Computed values

r2SCAN gives Ta grain boundary diffusion along the Σ9 (221)[1-10] symmetric tilt boundary in fcc Cu (remark: this method missed its lab check) a ΔE_sub of Ta relative to the most stable Ta state there of 0.00 eV, a relative energy of the substitutional Ta–vacancy pair on Cu sites, referenced to the most stable Ta state there of 0.13 eV and an energy of the Ta interstitial/interstitialcy relative to the lowest-energy Ta configuration there of 0.85 eV.
PBEsol gives Ta diffusion in bulk hcp Ru (remark: the same calculation in r2SCAN missed its lab check) a ΔE_sub of Ta relative to the most stable Ta state there of 0.00 eV and a relative energy of the substitutional Ta–vacancy pair on Ru sites, referenced to the most stable Ta state there of 2.92 eV.